With PBEsol, we obtain for monoclinic Cd3 Mg3 S2 Te4 (space group Cm) a CBM effective mass of 0.12 m0.
Calculations on BaHOBr (space group P63mc) with PBEsol yield a CBM effective mass of 0.36 m0.
Calculations on monoclinic ordered Na2Si0.5Ge0.5O3 (space group Cm) (2/2 SL) with PBEsol yield a CBM effective mass of 0.46 m0.
Calculations on monoclinic ordered Ba0.5Sr0.5C2 (space group C2/m) (2/2 SL) with rMS-RPBEl yield a CBM effective mass of 0.59 m0.
Calculations on SrY2Se2S2 (space group P2) (2 + 2 superlattice) with PBEsol yield a CBM effective mass of 0.42 m0.
Calculations on tetragonal ordered Mg0.5Cd0.5Se (space group I-42d) with MGGAC yield a CBM effective mass of 0.22 m0.
Calculations on trigonal Ca2 O3 V1 (space group P-3m1) with r2SCAN (remark: not the ground state) yield a CBM effective mass of 0.59 m0.
Calculations on orthorhombic As1 Mg2 P1 Sr1 (space group Cmmm) (1/1 SL) with PBEsol yield a CBM effective mass of 0.26 m0.
With PBEsol, we obtain for orthorhombic ordered ZnS0.5Te0.25Se0.25 (space group P222_1) (2/2 SL) a CBM effective mass of 0.12 m0.
Calculations on trigonal Na2 S1 Se1 Sr1 (space group P3m1) (1/1 SL) with SOGGA yield a CBM effective mass of 0.24 m0.
With PBEsol, we obtain for Al2SeS (space group Cmme) (2 + 2 superlattice) (remark: doubtful: the gap is so narrow that the bands may be inverted) a CBM effective mass of 0.34 m0.
With PBEsol, we obtain for orthorhombic ordered Sc0.5In0.5N (space group Cmmm) (1/1 SL) a CBM effective mass of 0.31 m0.
Calculations on rhombohedral Cs1 O2 Sc1 (space group R-3m) with HISS yield a CBM effective mass of 0.42 m0.
With r2SCAN, we obtain for monoclinic ordered Cd0.5Zn0.25Hg0.25S (space group Pc) (2/2 SL) a CBM effective mass of 0.13 m0.
With TASK, we obtain for tetragonal Ge1 S1 Se1 (space group P-4m2) (2/2 SL) a CBM effective mass of 0.26 m0.
Calculations on rhombohedral H1 Nb1 Se2 (space group R3m) with SCAN+rVV10 yield a CBM effective mass of 0.60 m0.